Computed values

Q: What does HISS give for osmium substituting for titanium (Os_{Ti}) in rutile (TiO2) (spin magnetic moments of 1 and 2 μB in charge states +3 and +2, respectively) (remark: depends on the cell's size; such values missed their lab check)?
A: The vertical emission energy if radiative (electron capture at charge +3) is 2.02 eV and the vertical photoionization energy (electron release from charge +2) is 3.75 eV.

Q: What does RPBE//r2SCAN+rVV10 give for the reaction CH3(g) + H* → CH4(g) (abstraction by a radical) at a surface N atom on InN(000-1):H (H on 3 of every 4 surface atoms, 1.30 nm² slab cell) (remark: r2SCAN+rVV10 missed its lab check on barriers)?
A: The activation barrier (from the adsorbed state) is 0.39 eV, the transition-state energy (relative to the separated reactants) is 0.39 eV and the reverse barrier (from the adsorbed products) is 0.44 eV.

Q: What does HSE06 (relaxed in HSE06) + transition-state theory with r2SCAN prefactors give for hydrogen interstitial defect in amorphous In-Ga-Zn oxide of metal composition In:Ga:Zn = 4:1:1 (sample mean) (remark: a learned potential made the glass; the activation energy is too high, to judge by measurements)?
A: The log10 of the defect's diffusivity in cm²/s (at 100 °C, Fermi level at the conduction band minimum, with trapping at charge -1) is -18.7, the log10 of the defect's diffusivity in cm²/s (at 200 °C, Fermi level at the conduction band minimum, with trapping at charge -1) is -15.0, the log10 of the defect's diffusivity in cm²/s (at 300 °C, Fermi level at the conduction band minimum, with trapping at charge -1) is -12.6 and the log10 of the defect's diffusivity in cm²/s (at 400 °C, Fermi level at the conduction band minimum, with trapping at charge -1) is -10.9.

Task: estimate the RPBE result for a single Mo atom adsorbed on the Rh(111) surface at 1/4 ML N coverage (remark: the same calculation in r2SCAN+rVV10 missed its lab check on metal adatoms; the added element's arrangement is assumed).
Answer: adsorption energy from the free atom (negative if bound) -5.615 eV

Task: estimate the DFT (r2SCAN) result for an In atom (bonded to 6 O and 1 H; to 6 O without the defect; 2.19 Å from the defect) at interstitial H (charge -1; as H on metal; nearest metals Zn at 1.6 Å, In at 2.2 Å, Zn at 2.4 Å, In at 3.1 Å and Zn at 3.1 Å) in amorphous In-Zn oxide (In:Zn = 1:2) (remark: not checked against measurements; a learned potential made the glass; usually not the lowest form at this charge; without the cell's charged background, about 0.2 eV higher per unit of positive charge; with the core hole its sign may differ).
Answer: initial-state In 1s binding-energy shift (relative to its element's mean in the defect-free film) -0.08 eV and initial-state In 1s binding-energy shift (relative to the same atom without the defect) 0.12 eV

Q: What does DFT (r2SCAN) give for AlAs (F-43m) with Mg replacing 1.56% of the Al atoms (3.4×10²⁰ cm⁻³) (periodic dopants in charge state q = 0, undoped lattice parameters from r2SCAN, w/o SOC) (remark: not checked against measurements)?
A: The number of free holes per dopant is 1.

Task: estimate the DFT (r2SCAN) result for interstitial Au in wurtzite BeO [P63mc] (remark: this charge state isn't settled).
Answer: distance from the Au atom to its nearest neighbour, Be (charge -2) 2.02 Å, distance from the Au atom to its nearest neighbour, Be (charge -3) 2.00 Å and distance from the Au atom to its nearest neighbour, Be (charge -5) 2.01 Å

Task: estimate the r2SCAN+rVV10//rev-vdW-DF2 result for the reaction Mo(CH2CHCH2)Cp(CO)2* + O* → Mo(CH2CCH2)Cp(CO)2* + OH* on Mo(321) precovered with 10.8 O per nm² (periodic surface cell of 1.67 square nanometres) (remark: the same calculation in rev-vdW-DF2 missed its lab check on clean surfaces' barriers; the barrier may be far too high, as the path may not begin at the reactant's lowest pose; the clean surface was searched harder than the layer; it binds differently on the clean surface; the clean surface's cell may differ in width; the clean surface's value is doubtful).
Answer: energy of the transition state less that on the clean surface, both relative to the gas 6.68 eV

Q: What does DFT (r2SCAN) give for a magnesium–tin defect pair (Mg_{Ga}–Sn_{Ga}) in GaN (net charge 0 e)?
A: The Bader charge of Ga (one atom 3.9 Å from the defect's centre) is 1.61 e, the Bader charge of Ga (mean over 2 atoms 4.2 Å from the defect's centre) is 1.61 e, the Bader charge of Ga (mean over 2 atoms 4.5 Å from the defect's centre) is 1.61 e and the Bader charge of N (one atom 4.5 Å from the defect's centre) is -1.62 e.

Task: estimate the r2SCAN+rVV10//rev-vdW-DF2 result for the reaction OH* → H* + O* on Si-terminated HfSi(210) (axes b < c < a) (remark: the same calculation in rev-vdW-DF2 missed its lab check).
Answer: activation barrier from the adsorbed reactant 1.20 eV

Task: estimate the LC-ωPBE-D3(BJ)/SMD//B3LYP-D4 with no outer waters result for the aqueous conversion of [Mn(C6H4O2)2(H2O)]²⁻ (distorted trigonal bipyramidal, sextet, ligand bound by 4 phenolic O) to [Mn(C6H4O2)2(H2O)2]²⁻ (square pyramidal, sextet, ligand bound by 3 phenolic O) (balanced by liquid water; ligand, in any protonation state: catecholate) (remark: not checked against measurements).
Answer: standard Gibbs energy change at 25 °C 20.3 kJ/mol

Q: What does optB86b-vdW on r2SCAN geometries give for a zinc-on-boron substitution in ZrB2 [No. 191] (remark: not checked against measurements; may not be converged with the cell's size)?
A: The solution energy (against bulk Zn and bulk B) is 2.90 eV.